DFT results

hexagonal Cu2SnPd intermetallic [P-6m2] was studied in PBE, where its enthalpy of formation equals 0.07 eV per atom.
γ-CuI (-2% biaxial strain in the (111) plane) was studied in PBE, where its average electron effective mass equals 0.15 m_0. Measurements on unstrained CuI (γ, zincblende, F-43m) find an electron mass of 0.3 m_e.
Within PBE, monoclinic yttrium indium gallium antimonide YInGaSb3 [C2/m] is found to have an enthalpy of formation of -0.25 eV per atom.
monoclinic MnFe2Co intermetallic [C2/m] was studied in PBE, where its shortest center-to-vertex distance in the Mn coordination polyhedron equals 2.436 angstrom and its longest Mn bond length in the first coordination shell equals 2.468 angstrom.
Within LDA (VWN), a 2D slab of MoSTe (-1% uniaxial strain along a shortest lattice vector) (remark: doubtful) is found to have an average electron effective mass of 0.69 m_0.
Within PBE, spinel Ge3N4 (remark: doubtful) is found to have a directionally averaged hole effective mass (harmonic mean) of 0.959 m_0.
Fe2PdNi [P3m1] was studied in PBEsol, where its near-Fermi-level density of states (DOS, window half-width ≈ 0.2 eV) equals 0.972 states/eV per atom, its Fermi velocity averaged over the Fermi surface equals 2.944 10⁵ m/s, its spin polarization near the Fermi level equals -61.83 % and its max. atomic spin moment ms equals 2.683 μ_B.
Within LAK, Pb2ZrSnO6 [I4mm] (on the lattice of Pb2ZrTiO6) is found to have a computed band gap of 3.05 eV.
Within PBE, Cs6OCl4 [R-3c] is found to have a computed direct band gap of 1.987 eV.
tetragonal potassium tantalum niobium oxide K2TaNbO6 [P4/mmm] was studied in LAK, where its computed direct band gap equals 2.604 eV.
tetragonal platinum indium phosphide Pt6InP [P4/mmm] was studied in PBE, where its near-Fermi-level density of states (DOS, window half-width ≈ 0.2 eV) equals 0.728 states/eV per atom.
Ca4AsNbS8 [C2/m] was studied in PET-MAD-S 1.6 (machine-learned potential), where its V/N equals 23.4 Å³ per atom.